| Formula | Symmetry | Case | Theory | Remark | Result |
|---|---|---|---|---|---|
| ordered zincblende As2GaIn | P-4m2, no. 115 | K hopping between interstitial positions, charge state +1 | HSE06 | - | migration barrier for 3D diffusion 1.03 eV |
| tristrontium tungstate | R-3, no. 148 | O self-interstitial | r²SCAN with HSE06 band edges | - | luminescence band width at 300 K for capture of a hole by the defect with charge -2 0.60 eV |
| SeTeZn2 | Cm, no. 8 | Te-on-Zn antisite, 2a position with (x, y, z) = (0.24, 0, 0.75) | r²SCAN+rVV10 with HSE06 band edges | - | zero-phonon line (ZPL) for electron capture at q = +1 1.38 eV; E_rel (e⁻ capture at q = +1) 0.35 eV; average vibrational quantum for electron capture by a centre of charge +1 18 meV; lower bound on the Huang–Rhys factor S for electron capture in charge state +1 20.0; classical electron capture barrier for charge state +1 0.75 eV; emission peak energy for radiative electron capture in charge state +1 1.03 eV |
| As4Cu2Mg2Sr3 | P-3m1, no. 164 | La atom occupying a Sr lattice site, at (0, 0, 0) on Wyckoff site 1a, growth optimized to form this defect | r²SCAN with HSE06 band edges | further charges may be stable | ΔE_f(q = +1) with the Fermi energy at the VBM 0.28 eV |
| Ga3Mn(111) | P42/mnm, no. 136 | top layer half a plane of Ga, then Ga | r2SCAN | - | direction-averaged surface stress (tensile positive) 0.4 N/m |
| hexagonal palladium silicide | - | dilute limit of As doping | r2SCAN | it replaces Si | ΔH_soln (at solute saturation) -0.09 eV; solute misfit volume 4.1 Å³ per solute atom |
| TiRu7O16 | Immm | neutral O vacancy, site 4e at 0.31 0 0, O-rich | r2SCAN | - | energy of formation 3.5 eV |
| AgSe4Sn2Y(10-1) | P2/m, no. 10 | top layer half a plane of AgSnSe2, then YSnSe2, from the bulk band edges | HSE06 | - | electron affinity χ 4.1 eV |
| delta-germanium disulfide | - | S vacancy, on the 16d position, fractional coordinates 0, 0.25, 0.01 | r²SCAN+rVV10 with HSE06 band edges | further charges may be stable | N_unpaired (q = +2) 0.00; N_unpaired (q = 0) 0.00; N_unpaired (q = -1) 1; N_unpaired (q = -2) 0.00 |
| zircon-type yttrium orthovanadate | - | O vacancy | r²SCAN with HSE06 band edges | further charges may be stable | N_unpaired (q = +2) 0.00; N_unpaired (q = +1) 1; N_unpaired (q = 0) 0.00 |
| MgSe2Zn | R3m, no. 160 | interstitial H atom | r²SCAN+rVV10 with HSE06 band edges | - | (1+/1-) transition level above the valence band 1.66 eV; (1+/1-) transition level below the conduction band 1.11 eV |
| BaAu2SnS4 | C2221 | Au on Ba's site | HSE06 | - | (0/1-) acceptor level above the valence band 0.20 eV; (0/1-) acceptor level below the conduction band 1.27 eV |